DFT results

| crystal | system | method | remark | energy relative to the bulk rutile (P42/mnm) phase without strain [meV per cation] | energy of the equally strained crystal that it was cut from relative to the bulk rutile (P42/mnm) phase without strain [meV per cation] |
|---|---|---|---|---|---|
| a free-standing (001) film of 6 cation layers cut from anatase (I41/amd) TiO2 | at -2% biaxial strain, bare | LDA on r²SCAN+rVV10 geometries | not checked against measurements; these methods wrongly put other TiO2 phases below rutile | 325.3 | -33.1 |